crystal	space group	case	theory	surface energy γ [J m⁻²]	observed
CaCO3	P-1, No. 2	(001)-oriented surface, 6.2 Å film	MACE-MPA-0 (machine-learned potential)	0.39	CaCO3 (R-3c): surface energy 0.23 J/m² (experimental)
filled β-Mn-type Mo3Pt2N	-	(001)-oriented surface, 8.5 Å film	DFT-PBEsol	3.05	-